Formula & Space group & Method & Heat of formation [eV atom⁻¹] \\
\hline
RbGaSi7P2 & P21/c & DFT-HSE06 & -0.19 \\